Simulation summary

- TaTi3Si4 (space group Pmmm), neutral antisite titanium on the silicon sublattice (TiSi) (site 2 of 2), periodic cell with 32 atoms: r²SCAN D(E) averaged from about 0.4 eV below to about 0.4 eV above EF 0.609 states/eV per atom